Computed values

Calculations on AgNO2 (silver nitrite) (No. 5) with r2SCAN+rVV10 yield an electron effective mass of 2.10 m_e.

Calculations on RbMnZrF7 (Cmcm) with r2SCAN+U yield an electron effective mass of 17.00 m_e.

Calculations on AgGaP2S6 (No. 61) with r2SCAN+rVV10 yield an electron effective mass of 0.63 m_e.

With r2SCAN+rVV10, we obtain for C14H12N2O5S (No. 4) an electron effective mass of 4.80 m_e.